Simulation summary

According to PBEsol ΔSCF on r2SCAN+rVV10 geometries, a C atom (in a molecule with no bond to the surface; bonded to 3 H and C) of intact adsorbed acetic acid on (101) surface of α-cristobalite SiO2 with a single-silanol density of 4.9 nm⁻² (coverage 0.61 per nm²) (remark: not checked against measurements) has a chemical shift ΔEb of the carbon 1s binding energy relative to carbon bonded to 3 hydrogen atoms and to carbon in AcOH vapour of -0.16 eV.